First-principles data

[SevenNet-l3i5 (machine-learned potential)] Cu3Sn in P63/mmc, No. 194, (0001)-oriented surface, 8.5 Å thin film: surface energy per unit area = 0.89 J/m²
[PBEsol] Pt2Si in I4/mmm, (101) surface, 9.9 Å film (remark: doubtful: it includes the strain energy of another functional's geometry): surface energy per unit area = 1.47 J/m²
[LDA] YAlSi in Cmcm, (110) surface, 14.9 Å film (remark: doubtful: it includes the strain energy of another functional's geometry): surface energy per unit area = 1.72 J/m²
[LDA] SrNiO2 in Cmcm, No. 63, (001)-oriented surface, 5.6 Å thin film (remark: doubtful: it includes the strain energy of another functional's geometry): surface energy per unit area = 1.51 J/m²
[EAM (force field)] Co6Cu in R-3m, No. 166, (11-20)-oriented surface, 3.7 Å thin film: surface energy per unit area = 2.23 J/m²
[LDA] Ti2NbN3 in P-3m1, (10-10) surface, 10.4 Å film (remark: doubtful: it includes the strain energy of another functional's geometry): surface energy per unit area = 3.19 J/m²
[PBEsol] CuSe in F-43m, (110) surface, 9.6 Å film: surface energy per unit area = 0.46 J/m²
[PBE+D3(BJ)] AgO in P21/c, No. 14, (001)-oriented surface, 5.4 Å thin film (remark: doubtful: it includes the strain energy of another functional's geometry): surface energy per unit area = 0.86 J/m²
[PBEsol] ZrTiC in R3m, No. 160, (11-20)-oriented surface, 4.8 Å thin film: surface energy per unit area = 2.77 J/m²
[PBE] PbCdSSe in P3m1, No. 156, (11-20)-oriented surface, 6.1 Å thin film: surface energy per unit area = 0.28 J/m²
[PBEsol] InAlAsSb in R3m, (11-20) surface, 6.5 Å film: surface energy per unit area = 0.51 J/m²
[PBE] alpha-cristobalite-like CO2, (100)-oriented surface, 9.9 Å thin film (remark: doubtful: it includes the strain energy of another functional's geometry): surface energy per unit area = 0.24 J/m²
[PBE] NiBi2 in C2/m, No. 12, (001)-oriented surface, 21.8 Å thin film: surface energy per unit area = 0.24 J/m²
[LAK] LaBiS3 in P3m1, No. 156, (11-20)-oriented surface, 6.9 Å thin film (remark: doubtful: it includes the strain energy of another functional's geometry): surface energy per unit area = 0.30 J/m²
[r2SCAN] Pd, (111)-oriented surface, 11.2 Å thin film (remark: doubtful: it includes the strain energy of another functional's geometry): surface energy per unit area = 1.55 J/m² [lab value: Pd (fcc, Fm-3m): mean surface energy 2.1 J/m²]
[PBEsol+D3] KO3Br in R3m, No. 160, (11-20)-oriented surface, 17.8 Å thin film (remark: doubtful: it includes the strain energy of another functional's geometry): surface energy per unit area = 0.37 J/m²
[PBE] Cs4PBr in R-3m, No. 166, (11-20)-oriented surface, 9.4 Å thin film: surface energy per unit area = 0.12 J/m²
[r2SCAN] CaMn2P2 in P-3m1, No. 164, (11-20)-oriented surface, 7.5 Å thin film (remark: doubtful: it includes the strain energy of another functional's geometry): surface energy per unit area = 1.13 J/m²
[PBE] In3P2Sb in Imm2, No. 44, (010)-oriented surface, 12.9 Å thin film (remark: doubtful: it includes the strain energy of another functional's geometry): surface energy per unit area = 0.58 J/m²
[PBEsol+D3(BJ)] Cd3ZnSe4 in Cm, No. 8, (010)-oriented surface, 10.5 Å thin film (remark: doubtful: it includes the strain energy of another functional's geometry): surface energy per unit area = 0.58 J/m²
[PBE] PtSeTe in P3m1, No. 156, (11-20)-oriented surface, 9.8 Å thin film: surface energy per unit area = 0.74 J/m²
[PET-OMat-S (machine-learned potential)] RuVO4 in P21/c, No. 14, (010)-oriented surface, 7.2 Å thin film: surface energy per unit area = 1.28 J/m²
[PBE+D3(BJ)] zinc-blende ZnS in F-43m, (110) surface, 9.5 Å film (remark: doubtful: it includes the strain energy of another functional's geometry): surface energy per unit area = 0.80 J/m²
[PW91] CaZn2AsSb in P3m1, (11-20) surface, 8.5 Å film (remark: doubtful: it includes the strain energy of another functional's geometry): surface energy per unit area = 0.46 J/m²